Simulation summary

| Compound | Space group | Case | Method | Remark | Result |
|---|---|---|---|---|---|
| chalcopyrite P2SnZn | - | Sb on the Sn site (Sb_Sn) | r2SCAN with HSE06 band edges | - | unpaired electron count at charge +1 0.00; unpaired electron count at charge 0 1; unpaired electron count at charge -1 0.00 |
| N2Sr2Zn | I4/mmm | Zn antisite on the N site (Zn_N) | r2SCAN with HSE06 band edges | - | unpaired electron count at charge +1 0.00; unpaired electron count at charge 0 1; unpaired electron count at charge -1 2 |
| Li2Ti6O13 | C2/m | O vacancy, site 4i at 0.16 0 0.9 | r2SCAN with HSE06 band edges | further charges may be stable | unpaired electron count at charge +2 0.00; unpaired electron count at charge +1 1 |
| c-In2O3 | - | Ru on the In site (Ru_In), site 8a at 0 0 0 | r2SCAN with HSE06 band edges | further charges may be stable | unpaired electron count at charge +2 3; unpaired electron count at charge +1 2 |
| ordered BeGe0.5Si0.5P2 | I-4 | O on the P site (O_P) | r2SCAN with HSE06 band edges | - | unpaired electron count at charge +1 0.00; unpaired electron count at charge 0 1; unpaired electron count at charge -1 0.00 |
| Ba2Ge2Te5 | Pna2_1 | Br on the Te site (Br_Te), site 4a at 0.08 0.7 0.55 | r2SCAN+rVV10 with HSE06 band edges | - | unpaired electron count at charge +1 0.00; unpaired electron count at charge 0 1; unpaired electron count at charge -1 0.00 |
| B-Ta2O5 | C2/c | interstitial Ag | r2SCAN with HSE06 band edges | further charges may be stable | unpaired electron count at charge +2 1; unpaired electron count at charge +1 0.00 |
| Be2S3Zn | Fdd2 | S interstitial (S_i) | r2SCAN with HSE06 band edges | - | unpaired electron count at charge +2 0.00; unpaired electron count at charge +1 1; unpaired electron count at charge 0 0.00; unpaired electron count at charge -2 0.00 |